{"compound": "Ti₂CN", "space_group": "I4₁/amd, tetragonal", "system": "chlorine trapped by the titanium vacancy, Cl next to 5 Ti and 4 C and 5 N, host C displaced off the lattice sites, including the vacancy's formation, Cl taken from HCl with release of H2, removed Ti referred to the pure element", "method": "PBEsol on rescaled r2SCAN geometries", "remark": "not checked against measurements", "heat of solution without zero-point correction [eV]": 7.17, "solution energy E_sol with r²SCAN ZPE [eV]": 7.18}
{"compound": "TiSi2", "space_group": "Fddd", "system": "Be on Si's site, rich limits set by the pure elements or spontaneous vacancies, ignoring other compounds", "method": "RPBE on r2SCAN geometries", "remark": "not checked against measurements", "defect formation energy of dissolved Be, Ti-rich chemical potentials, bulk Be reference [eV]": 0.25, "defect formation energy of dissolved Be, Si-rich chemical potentials, bulk Be reference [eV]": 1.03}
{"compound": "OSG (SiCOH) with one methyl group per Si atom (modeled as Si₂₂C₂₂O₃₃H₆₆)", "system": "one NO molecule, lowest-energy interstitial site of one cell, centre 2.64 Å from the nearest pristine host atom, shortest contact with the host N···H 2.49 Å", "method": "PBE0-D3(BJ) on r2SCAN+rVV10 geometries", "remark": "not checked against measurements; the glass is a bond-switching model; the search can miss sites where the gas takes an electron or reacts", "gas insertion energy E_ins (w.r.t. the free gas, negative for binding) [eV]": -0.21}
{"compound": "an extra Ir atom in amorphous CaMgSi2O6", "system": "charge +1, Fermi level at mid-gap, mean over cells' lowest sites", "method": "r2SCAN+rVV10 on r2SCAN geometries", "remark": "not checked against measurements; a learned potential made the glass", "heat of solution relative to bulk Ir [eV]": 3.76, "solution energy relative to a free Ir atom [eV]": -3.81}
{"compound": "titanium monosilicide (TiSi)", "space_group": "Pnma, orthorhombic", "system": "P interstitial (Pᵢ), energetically most favorable site, gaseous P2 as the P reservoir", "method": "r2SCAN+rVV10 on rescaled r2SCAN geometries", "remark": "not checked against measurements", "heat of solution without zero-point correction [eV]": 1.91, "solution energy E_sol with r²SCAN ZPE [eV]": 1.95}
{"compound": "tantalum hemicarbide (Ta₂C)", "space_group": "P3̄m1, trigonal", "system": "Ir interstitial (Irᵢ)", "method": "RPBE on r2SCAN geometries", "remark": "not checked against measurements", "dissolution energy of Ir, referenced to bulk Ir [eV]": 5.09}
{"compound": "amorphous Si₂₈B₂₄N₅₄C₈H₁₀ cell representing SiBCN with 8 at.% H", "system": "one Xe atom, lowest-energy interstitial site of one cell, centre 3.09 Å from the nearest pristine host atom, shortest contact with the host Xe···H 3.10 Å", "method": "r2SCAN+rVV10", "remark": "not checked against measurements; the glass is a bond-switching model", "gas insertion energy E_ins (w.r.t. the free gas, negative for binding) [eV]": -0.55, "zero-point correction to the dissolution energy [eV]": 0.01}
{"compound": "lanthanum interstitial in amorphous HfO₂", "system": "q = +3, midgap Fermi level, mean over the most stable site in each supercell", "method": "DD-PBE0 on r2SCAN geometries", "remark": "not checked against measurements; a learned potential made the glass", "solution energy relative to a free La atom [eV]": -8.58}
{"compound": "molybdenum phosphide (MoP)", "space_group": "P6̄m2, hexagonal", "system": "nitrogen trapped by the phosphorus vacancy, vacancy creation plus N insertion beside 6 Mo, NH₃ dissociating to supply N and give off H₂, removed P at the pure element's chemical potential", "method": "r2SCAN", "remark": "not checked against measurements", "heat of solution without zero-point correction [eV]": 3.15, "solution energy E_sol including zero-point energy [eV]": 2.68}
{"compound": "rhodium interstitial in amorphous ZrSiO₄", "system": "q = +1, midgap Fermi level, mean over the most stable site in each supercell", "method": "DD-PBE0 on r2SCAN geometries", "remark": "not checked against measurements; a learned potential made the glass", "solution energy relative to a free Rh atom [eV]": -3.06}
{"compound": "vanadium interstitial in amorphous Si₃N₄", "system": "q = +1, midgap Fermi level, mean over the most stable site in each supercell", "method": "DD-PBE0 on r2SCAN geometries", "remark": "not checked against measurements; a learned potential made the glass; the guest binds to a flaw of the glass in some cells", "solution energy relative to a free V atom [eV]": -3.65}
{"compound": "tantalum carbide (TaC)", "space_group": "Fm3̄m, cubic", "system": "In-for-Ta substitution (In(Ta))", "method": "RPBE on r2SCAN geometries", "remark": "not checked against measurements", "heat of solution of indium (references: bulk In and bulk Ta) [eV]": 5.19}
{"compound": "RuTi", "space_group": "Pm-3m", "system": "Ag on Ru's site", "method": "PBEsol on r2SCAN geometries", "remark": "not checked against measurements", "heat of solution of silver (references: bulk Ag and bulk Ru) [eV]": 2.34}
{"compound": "Ta₄N₃", "space_group": "I4/mmm, tetragonal", "system": "Mn-for-Ta substitution (Mn(Ta)), rocksalt superstructure with ordered vacancies, minimum over the inequivalent sites", "method": "optB86b-vdW on r2SCAN geometries", "remark": "not checked against measurements", "heat of solution of manganese (references: bulk Mn and bulk Ta) [eV]": 1.31}
{"compound": "zirconium carbide (ZrC)", "space_group": "Fm3̄m, cubic", "system": "F interstitial (Fᵢ), energetically most favorable site, gaseous F₂ as the F reservoir", "method": "PBEsol on rescaled r2SCAN geometries", "remark": "not checked against measurements", "heat of solution without zero-point correction [eV]": -0.65, "solution energy E_sol with r²SCAN ZPE [eV]": -0.63}
{"compound": "niobium disilicide (NbSi₂)", "space_group": "P6₂22, hexagonal", "system": "In-for-Nb substitution (In(Nb)), chemical potentials bounded by the elemental phases or spontaneous vacancy formation, competing compounds not considered", "method": "RPBE on r2SCAN geometries", "remark": "not checked against measurements", "defect formation energy of dissolved In, Nb-rich chemical potentials, bulk In reference [eV]": 4.66, "defect formation energy of dissolved In, Si-rich chemical potentials, bulk In reference [eV]": 3.09}
{"compound": "iridium monosilicide (IrSi)", "space_group": "Pnma, orthorhombic", "system": "Mn-for-Si substitution (Mn(Si)), chemical potentials bounded by the elemental phases or spontaneous vacancy formation, competing compounds not considered", "method": "optB86b-vdW on r2SCAN geometries", "remark": "not checked against measurements", "defect formation energy of dissolved Mn, Ir-rich chemical potentials, bulk Mn reference [eV]": 0.95, "defect formation energy of dissolved Mn, Si-rich chemical potentials, bulk Mn reference [eV]": 2.24}
{"compound": "gold interstitial in amorphous HfSiO₄", "system": "q = +3, midgap Fermi level, mean over the most stable site in each supercell", "method": "PBEsol on r2SCAN geometries", "remark": "not checked against measurements; a learned potential made the glass", "heat of solution relative to bulk Au [eV]": 5.64, "solution energy relative to a free Au atom [eV]": 1.91}
{"compound": "rhodium aluminide (RhAl)", "space_group": "Pm3̄m, cubic", "system": "Co-for-Al substitution (Co(Al))", "method": "PBEsol on r2SCAN geometries", "remark": "not checked against measurements", "heat of solution of cobalt (references: bulk Co and bulk Al) [eV]": 2.35}
{"compound": "trimolybdenum silicide (Mo₃Si)", "space_group": "Pm3̄n, cubic", "system": "Bi-for-Si substitution (Bi(Si)), chemical potentials bounded by the elemental phases or spontaneous vacancy formation, competing compounds not considered", "method": "optB86b-vdW on r2SCAN geometries", "remark": "not checked against measurements", "defect formation energy of dissolved Bi, Mo-rich chemical potentials, bulk Bi reference [eV]": 2.41, "defect formation energy of dissolved Bi, Si-rich chemical potentials, bulk Bi reference [eV]": 3.63}
{"compound": "nickel disilicide (NiSi₂)", "space_group": "Fm3̄m, cubic", "system": "Be interstitial (Beᵢ)", "method": "RPBE on r2SCAN geometries", "remark": "not checked against measurements", "dissolution energy of Be, referenced to bulk Be [eV]": 2.27}
{"compound": "silicon-rich a-SiN:H ([H] = 13 at.%, cell composition Si₅₂N₅₆H₁₆)", "system": "one triplet O2 molecule, lowest-energy interstitial site of one cell, centre 2.57 Å from the nearest pristine host atom, shortest contact with the host O···H 2.53 Å", "method": "r2SCAN on r2SCAN+rVV10 geometries", "remark": "not checked against measurements; the glass is a bond-switching model; the search can miss sites where the gas takes an electron or reacts", "gas insertion energy E_ins (w.r.t. the free gas, negative for binding) [eV]": -0.01}
{"compound": "iridium interstitial in amorphous Sc₂O₃", "system": "q = +3, midgap Fermi level, mean over the most stable site in each supercell", "method": "r2SCAN", "remark": "not checked against measurements; a learned potential made the glass", "heat of solution relative to bulk Ir [eV]": 3.53, "solution energy relative to a free Ir atom [eV]": -3.57}
{"compound": "tantalum disilicide (TaSi₂)", "space_group": "P6₂22, hexagonal", "system": "vanadium-for-Si substitution", "method": "RPBE on r2SCAN geometries", "remark": "not checked against measurements", "heat of solution of vanadium (references: bulk V and bulk Si) [eV]": 1.25}
{"compound": "WN", "space_group": "Pm-3m", "system": "Ir on N's site", "method": "RPBE on r2SCAN geometries", "remark": "not checked against measurements", "Ir impurity formation energy, referenced to bulk Ir and N₂ [eV]": 3.66}
{"compound": "cobalt disilicide (CoSi₂)", "space_group": "Fm3̄m, cubic", "system": "Nb-for-Co substitution (Nb(Co)), chemical potentials bounded by the elemental phases or spontaneous vacancy formation, competing compounds not considered", "method": "RPBE on r2SCAN geometries", "remark": "not checked against measurements", "defect formation energy of dissolved Nb, Co-rich chemical potentials, bulk Nb reference [eV]": 2.53, "defect formation energy of dissolved Nb, Si-rich chemical potentials, bulk Nb reference [eV]": 1.29}
{"compound": "tantalum nitride (TaN)", "space_group": "P6̄2m, hexagonal", "system": "argon trapped by the tantalum vacancy, Ta vacancy plus Ar, lowest of the inequivalent sites, 3 N and 1 Ta around it, vacancy formation energy included, Ar relative to Ar gas, removed Ta relative to pure Ta", "method": "r2SCAN+rVV10 on rescaled r2SCAN geometries", "remark": "not checked against measurements", "heat of solution without zero-point correction [eV]": 9.16, "solution energy E_sol with r²SCAN ZPE [eV]": 9.21}
{"compound": "glassy Sc₂O₃", "system": "one N2 molecule, lowest-energy interstitial site of one cell, centre 2.19 Å from the nearest pristine host atom, shortest contact with the host N···O 2.36 Å", "method": "PBE0-D3(BJ) on r2SCAN+rVV10 geometries", "remark": "not checked against measurements; a learned potential made the glass; bonds of the glass change; for the intact gas, which may also react with the glass", "gas insertion energy E_ins (w.r.t. the free gas, negative for binding) [eV]": 1.25}
{"compound": "vanadium aluminum carbide (V₂AlC)", "space_group": "P6₃/mmc, hexagonal", "system": "Cl interstitial (Clᵢ), lowest-energy site, Cl coordinated by 3 Al and 2 V, Cl from HCl with H₂ as by-product", "method": "r2SCAN", "remark": "not checked against measurements", "heat of solution without zero-point correction [eV]": 4.20, "solution energy E_sol including zero-point energy [eV]": 4.22}
{"compound": "Ta₅N₆", "space_group": "P6₃/mcm, hexagonal", "system": "oxygen trapped by the tantalum vacancy, lowest-energy Ta site, O coordinated by 2 Ta and 4 N, vacancy formation energy included, O referenced to O₂ gas and Ta to the pure element", "method": "r2SCAN+rVV10 on rescaled r2SCAN geometries", "remark": "not checked against measurements; the real crystal is probably full of vacancies, unlike this ideal one; a site further from the vacancy may bind it more", "heat of solution without zero-point correction [eV]": 0.79, "solution energy E_sol with r²SCAN ZPE [eV]": 0.85}
{"compound": "RuAl", "space_group": "Pm-3m", "system": "Ir on Ru's site", "method": "r2SCAN", "remark": "not checked against measurements", "heat of solution of iridium (references: bulk Ir and bulk Ru) [eV]": -0.94}
{"compound": "diniobium nitride (Nb₂N)", "space_group": "P3̄1m, trigonal", "system": "Sb-for-Nb substitution (Sb(Nb)), chemical potentials bounded by the elemental phases or spontaneous vacancy formation, competing compounds not considered", "method": "optB86b-vdW on r2SCAN geometries", "remark": "not checked against measurements", "defect formation energy of dissolved Sb, Nb-rich chemical potentials, bulk Sb reference [eV]": 3.76, "defect formation energy of dissolved Sb, N-rich chemical potentials, bulk Sb reference [eV]": 2.19}